First-principles data

Task: estimate the HSE06 (partly with r2SCAN force constants) + T-matrix and Boltzmann transport result for a Hf substitutional on In in InN (direction-averaged, q = +1, n_def = 1e20 cm⁻³, carrier-phonon scattering not included) (remark: the same calculation in r2SCAN missed its lab check on dopants that give free carriers; the defect's scattering is probably a little low).
Answer: relative decrease in lattice thermal conductivity κ_L at 300 K 22 % and 1/κ_defective − 1/κ_pristine at 300 K 2.1 m K/kW